SnSeTe in P3m1 / r2SCAN+rVV10 (remark: doubtful: it includes the strain energy of another functional's geometry) / energy of formation: -0.22 eV/atom
AlGa2InO6 in R3 / PBEsol / energy of formation: -2.14 eV/atom
Bi2LiNaSe4 in P4mm / PET-OMat-S (machine-learned potential) / energy of formation: -0.65 eV/atom
SnHfPb2O6 in P4/mmm / r2SCAN (remark: doubtful: it includes the strain energy of another functional's geometry) / energy of formation: -2.25 eV/atom
B2NP in P3m1 / BLYP / energy of formation: -0.20 eV/atom
Lu2Bi2AsCl in P3m1 / optB88-vdW (remark: doubtful: it includes the strain energy of another functional's geometry) / energy of formation: -0.69 eV/atom
Ti4Si3Ge in C2/m / PET-OMat-S (machine-learned potential) / energy of formation: -0.52 eV/atom
Pb2RuSnO6 in P4/mmm / PBEsol (remark: doubtful: it includes the strain energy of another functional's geometry) / energy of formation: -1.28 eV/atom
Mn6Mg3Ge5 in P63/m / PBE / energy of formation: 0.02 eV/atom
HgLiNaTe2 in P-4m2 / AM05 / energy of formation: -0.58 eV/atom
CrTiCN in R3m / LAK (remark: not the ground state; doubtful: it includes the strain energy of another functional's geometry) / energy of formation: -0.78 eV/atom
HgPbSSe in R3m / LDA / energy of formation: -0.28 eV/atom
α-NiS in P63/mmc / SCAN / energy of formation: -0.35 eV/atom; vs expt.: formation enthalpy = -92.8 kJ/mol (NiAs type, 298 K)
Ti3ScN4 in Pm-3m / PBE / energy of formation: -1.76 eV/atom
InSe in I4/mcm / r2SCAN+SOC / energy of formation: -0.56 eV/atom; vs expt.: InSe (phase not stated): formation enthalpy = -120 kJ/mol, or -0.622 eV/atom
Nb2TaN3 in Amm2 / PET-OMat-S (machine-learned potential) / energy of formation: -1.17 eV/atom
HfWS2Se2 in P-6m2 / r2SCAN (remark: doubtful: it includes the strain energy of another functional's geometry) / energy of formation: -0.97 eV/atom
PdYGe in F-43m / PET-MAD-S 1.6 (machine-learned potential) / energy of formation: -0.85 eV/atom
TaSi3C4 in P3m1 / SevenNet-0 (machine-learned potential) / energy of formation: -0.21 eV/atom
Pt3Au2CuSn6 in P-3m1 / PET-OMat-S (machine-learned potential) / energy of formation: -0.36 eV/atom
GaBP2 in P-3m1 / r2SCAN (remark: doubtful: it includes the strain energy of another functional's geometry) / energy of formation: 0.27 eV/atom
AuOsYLu in F-43m / PBE / energy of formation: -0.50 eV/atom
In3AlSe4 in I-42m / PBEsol / energy of formation: -0.52 eV/atom
FeCo in Cmmm / PBEsol / energy of formation: 0.01 eV/atom
Ni6CoPd in P4/mmm / PBEsol / energy of formation: 0.02 eV/atom
SnGeO4 in P-421m / SevenNet-0 (machine-learned potential) / energy of formation: -1.64 eV/atom
Pb2TiC3 in P3m1 / PBEsol / energy of formation: 1.28 eV/atom
AlIn2As2Sb in Imm2 / PBEsol / energy of formation: -0.18 eV/atom
GaNaBr4 in Cmcm / PBEsol+D3(BJ) (remark: doubtful: it includes the strain energy of another functional's geometry) / energy of formation: -1.31 eV/atom
ZrPbCa2O6 in Fm-3m / PBEsol / energy of formation: -2.39 eV/atom
SnV6Sb in Pm-3 / PET-OMat-S (machine-learned potential) / energy of formation: -0.14 eV/atom
ilmenite CdSnO3 in R-3 / PBE (remark: doubtful: it includes the strain energy of another functional's geometry) / energy of formation: -1.42 eV/atom